Computed values

| Compound | Space group | System | Method | Remark | Equilibrium Ea for diffusion via vacancies, from the ground-state site [eV] |
|---|---|---|---|---|---|
| Hf | P63/mmc | dissolved Li | RPBE on r2SCAN geometries | the same calculation in r2SCAN missed its lab check on differences between solutes | 3.10 |
| Ag | Fm-3m | dissolved Ca | r2SCAN meta-GGA | this method missed its lab check on differences between solutes | 1.22 |
| Nb | Im-3m | dissolved Os | PBEsol on r2SCAN geometries | the same calculation in r2SCAN missed its lab check on differences between solutes | 4.70 |
| Zr (zirconium) | P6_3/mmc | Ga solute | PBEsol on r2SCAN geometries | the same calculation in r2SCAN missed its lab check on differences between solutes | 3.10 |
| W (wolfram) | Pm-3n | Bi solute | r2SCAN meta-GGA | this method missed its lab check on differences between solutes | 6.01 |
| Mo (molybdenum) | Im-3m | Y solute | RPBE on r2SCAN geometries | the same calculation in r2SCAN missed its lab check on differences between solutes | 3.74 |
| Re (rhenium) | P6_3/mmc | Ge solute | RPBE on r2SCAN geometries | the same calculation in r2SCAN missed its lab check on differences between solutes | 4.42 |